With r²SCAN+rVV10 shifted to the HSE06 gap, we obtain for C<sub>6</sub>H<sub>14</sub>Mo<sub>2</sub>N<sub>2</sub>O<sub>8</sub>S<sub>4</sub>Zn [P2<sub>1</sub>, monoclinic] an onset of direct absorption at 1 per μm of 3.69 eV, a computed onset above band gap of 0.02 eV, an onset of direct absorption at 10 per μm of 3.94 eV, a direct absorption at 589 nm of 0.00 per μm and an efficiency of an ideal solar cell 0.5 μm thick by direct absorption of 0.4 %.
Calculations on K<sub>3</sub>PmDy<sub>2</sub>Se<sub>6</sub> [C2/m, monoclinic] with r²SCAN+rVV10 shifted to the HSE06 gap (remark: 4f levels left out) yield an onset of direct absorption at 1 per μm of 3.42 eV, a computed onset above band gap of 0.74 eV, an onset of direct absorption at 10 per μm of 3.54 eV, a direct absorption at 589 nm of 0.00 per μm and an efficiency of an ideal solar cell 0.5 μm thick by direct absorption of 1.3 %.
With r²SCAN+rVV10 shifted to the HSE06 gap, we obtain for CH<sub>3</sub>EuO<sub>7</sub>S [P4<sub>3</sub>, tetragonal] an onset of direct absorption at 1 per μm of 2.84 eV, a computed onset above band gap of 0.01 eV, an onset of direct absorption at 10 per μm of 2.85 eV, a direct absorption at 589 nm of 0.00 per μm and an efficiency of an ideal solar cell 0.5 μm thick by direct absorption of 6.5 %.
With r²SCAN shifted to the HSE06 gap, we obtain for CsNaU<sub>2</sub>O<sub>7</sub> [P4/mmm, tetragonal] an onset of direct absorption at 1 per μm of 4.44 eV, a computed onset above band gap of 0.87 eV, an onset of direct absorption at 10 per μm of 4.55 eV, a direct absorption at 589 nm of 0.00 per μm and an efficiency of an ideal solar cell 0.5 μm thick by direct absorption of 0.0 %.
With r²SCAN+rVV10 shifted to the HSE06 gap, we obtain for CsTlBr<sub>4</sub> (cesium tetrabromothallate(III)) [P2<sub>1</sub>2<sub>1</sub>2<sub>1</sub>, orthorhombic] an onset of direct absorption at 1 per μm of 2.90 eV, a computed onset above band gap of 0.02 eV, an onset of direct absorption at 10 per μm of 3.24 eV, a direct absorption at 589 nm of 0.00 per μm and an efficiency of an ideal solar cell 0.5 μm thick by direct absorption of 5.7 %.
With r²SCAN shifted to the HSE06 gap, we obtain for Lu(SeO3)F [P21/c] an onset of direct absorption at 1 per μm of 6.05 eV, a computed onset above band gap of 0.19 eV, an onset of direct absorption at 10 per μm of 6.11 eV, a direct absorption at 589 nm of 0.00 per μm and an efficiency of an ideal solar cell 0.5 μm thick by direct absorption of 0.0 %.
With r²SCAN shifted to the HSE06 gap, we obtain for Na<sub>2</sub>ZnTi<sub>3</sub>O<sub>8</sub> [R3m, rhombohedral] an onset of direct absorption at 1 per μm of 4.26 eV, a computed onset above band gap of 0.01 eV, an onset of direct absorption at 10 per μm of 4.98 eV, a direct absorption at 589 nm of 0.00 per μm and an efficiency of an ideal solar cell 0.5 μm thick by direct absorption of 0.0 %.
With r²SCAN shifted to the HSE06 gap, we obtain for KAgCrO<sub>4</sub> [P2<sub>1</sub>/m, monoclinic] an onset of direct absorption at 1 per μm of 3.32 eV, a computed onset above band gap of 0.26 eV, an onset of direct absorption at 10 per μm of 3.37 eV, a direct absorption at 589 nm of 0.00 per μm and an efficiency of an ideal solar cell 0.5 μm thick by direct absorption of 2.0 %.
Calculations on KNpF<sub>5</sub> [C2/c, monoclinic] with r²SCAN shifted to the HSE06 gap yield an onset of direct absorption at 1 per μm of 5.30 eV, a computed onset above band gap of 1.20 eV, an onset of direct absorption at 10 per μm of 7.96 eV, a direct absorption at 589 nm of 0.00 per μm and an efficiency of an ideal solar cell 0.5 μm thick by direct absorption of 0.0 %.
With r²SCAN shifted to the HSE06 gap, we obtain for GaSbF6 [C2/m] an onset of direct absorption at 1 per μm of 5.53 eV, a computed onset above band gap of 0.52 eV, an onset of direct absorption at 10 per μm of 5.59 eV, a direct absorption at 589 nm of 0.00 per μm and an efficiency of an ideal solar cell 0.5 μm thick by direct absorption of 0.0 %.
With r²SCAN+rVV10 shifted to the HSE06 gap, we obtain for Pb<sub>4</sub>(CO<sub>3</sub>)Cl<sub>6</sub>·H<sub>2</sub>O [P2<sub>1</sub>/m, monoclinic] an onset of direct absorption at 1 per μm of 4.75 eV, a computed onset above band gap of 0.20 eV, an onset of direct absorption at 10 per μm of 5.11 eV, a direct absorption at 589 nm of 0.00 per μm and an efficiency of an ideal solar cell 0.5 μm thick by direct absorption of 0.0 %.
Calculations on TlIr(SO<sub>4</sub>)<sub>2</sub> [P-3, trigonal] with r²SCAN shifted to the HSE06 gap yield an onset of direct absorption at 1 per μm of 4.37 eV, a computed onset above band gap of 0.05 eV, an onset of direct absorption at 10 per μm of 4.76 eV, a direct absorption at 589 nm of 0.00 per μm and an efficiency of an ideal solar cell 0.5 μm thick by direct absorption of 0.0 %.
With r²SCAN+U+rVV10 shifted to the HSE06 gap, we obtain for MnHfF<sub>6</sub> [C2/m, monoclinic] an onset of direct absorption at 1 per μm of 6.56 eV, a computed onset above band gap of 0.70 eV, an onset of direct absorption at 10 per μm of 8.25 eV, a direct absorption at 589 nm of 0.00 per μm and an efficiency of an ideal solar cell 0.5 μm thick by direct absorption of 0.0 %.
With r²SCAN+rVV10 shifted to the HSE06 gap, we obtain for C<sub>8</sub>H<sub>10</sub>N<sub>2</sub> [P2<sub>1</sub>/c, monoclinic] an onset of direct absorption at 1 per μm of 7.82 eV, a computed onset above band gap of 0.23 eV, an onset of direct absorption at 10 per μm of 8.28 eV, a direct absorption at 589 nm of 0.00 per μm and an efficiency of an ideal solar cell 0.5 μm thick by direct absorption of 0.0 %.
Calculations on PbCdCl<sub>4</sub> [C2/m, monoclinic] with r²SCAN shifted to the HSE06 gap + spin-orbit coupling yield an onset of direct absorption at 1 per μm of 4.36 eV, a computed onset above band gap of 0.33 eV, an onset of direct absorption at 10 per μm of 4.40 eV, a direct absorption at 589 nm of 0.00 per μm and an efficiency of an ideal solar cell 0.5 μm thick by direct absorption of 0.0 %.
Calculations on KU3O9 [Cmmm] with r²SCAN+U shifted to the HSE06 gap yield an onset of direct absorption at 1 per μm of 4.01 eV, a computed onset above band gap of 1.20 eV, an onset of direct absorption at 10 per μm of 4.15 eV, a direct absorption at 589 nm of 0.00 per μm and an efficiency of an ideal solar cell 0.5 μm thick by direct absorption of 1.1 %.
With r²SCAN shifted to the HSE06 gap + spin-orbit coupling, we obtain for Fr2CaAt4 [I4/mmm] an onset of direct absorption at 1 per μm of 2.96 eV, a computed onset above band gap of 0.04 eV, an onset of direct absorption at 10 per μm of 3.87 eV, a direct absorption at 589 nm of 0.00 per μm and an efficiency of an ideal solar cell 0.5 μm thick by direct absorption of 5.0 %.
Calculations on Ca<sub>6</sub>Mg<sub>5</sub>Al<sub>2</sub>Si<sub>11</sub>O<sub>36</sub> [P1, triclinic] with r²SCAN shifted to the HSE06 gap yield an onset of direct absorption at 1 per μm of 7.06 eV, a computed onset above band gap of 0.17 eV, an onset of direct absorption at 10 per μm of 8.18 eV, a direct absorption at 589 nm of 0.00 per μm and an efficiency of an ideal solar cell 0.5 μm thick by direct absorption of 0.0 %.
With r²SCAN shifted to the HSE06 gap, we obtain for Y<sub>3</sub>ReO<sub>8</sub> [P2<sub>1</sub>/c, monoclinic] an onset of direct absorption at 1 per μm of 3.14 eV, a computed onset above band gap of 0.12 eV, an onset of direct absorption at 10 per μm of 3.40 eV, a direct absorption at 589 nm of 0.00 per μm and an efficiency of an ideal solar cell 0.5 μm thick by direct absorption of 3.0 %.
Calculations on BiInO<sub>3</sub> (bismuth indate) [R3c, rhombohedral] with r²SCAN shifted to the HSE06 gap + spin-orbit coupling yield an onset of direct absorption at 1 per μm of 3.99 eV, a computed onset above band gap of 0.16 eV, an onset of direct absorption at 10 per μm of 3.99 eV, a direct absorption at 589 nm of 0.00 per μm and an efficiency of an ideal solar cell 0.5 μm thick by direct absorption of 0.0 %.
With r²SCAN shifted to the HSE06 gap, we obtain for NaLiCuH<sub>3</sub> [P2<sub>1</sub>/m, monoclinic] an onset of direct absorption at 1 per μm of 3.70 eV, a computed onset above band gap of 0.51 eV, an onset of direct absorption at 10 per μm of 3.71 eV, a direct absorption at 589 nm of 0.00 per μm and an efficiency of an ideal solar cell 0.5 μm thick by direct absorption of 0.5 %.
With r²SCAN+rVV10 shifted to the HSE06 gap, we obtain for C<sub>11</sub>H<sub>12</sub>N<sub>4</sub>O<sub>8</sub>Zn<sub>2</sub> [P-1, triclinic] an onset of direct absorption at 1 per μm of 3.24 eV, a computed onset above band gap of 0.01 eV, an onset of direct absorption at 10 per μm of 4.43 eV, a direct absorption at 589 nm of 0.00 per μm and an efficiency of an ideal solar cell 0.5 μm thick by direct absorption of 1.3 %.
With r²SCAN shifted to the HSE06 gap, we obtain for Ti<sub>3</sub>O<sub>5</sub>(SeO<sub>3</sub>) [P1, triclinic] an onset of direct absorption at 1 per μm of 4.21 eV, a computed onset above band gap of 0.27 eV, an onset of direct absorption at 10 per μm of 4.44 eV, a direct absorption at 589 nm of 0.00 per μm and an efficiency of an ideal solar cell 0.5 μm thick by direct absorption of 0.0 %.
With r²SCAN+rVV10 shifted to the HSE06 gap, we obtain for C<sub>16</sub>H<sub>13</sub>N<sub>3</sub>O<sub>2</sub> [P-1, triclinic] an onset of direct absorption at 1 per μm of 2.85 eV, a computed onset above band gap of 0.05 eV, an onset of direct absorption at 10 per μm of 3.62 eV, a direct absorption at 589 nm of 0.00 per μm and an efficiency of an ideal solar cell 0.5 μm thick by direct absorption of 4.3 %.